First-principles data

crystal & space group & case & theory & remark & ⁹¹Zr quadrupole coupling constant C$_Q$ [MHz] & spin density integrated over the atom's Voronoi cell [electrons] \\
\hline
monoclinic ZrO2 & P21/c & Se on O's site, charge +1, spin 1/2, on the O site with 3 Zr at a mean 2.09 Å, about C1 symmetry, nucleus: Zr with 6 O at 2.05 to 2.28 Å and 1 Se at 2.54 Å, 2.54 Å from the atom with the most spin & DD-PBE0 on HSE06 geometries & this charge is never the stable one & 32.2 & 0.029 \\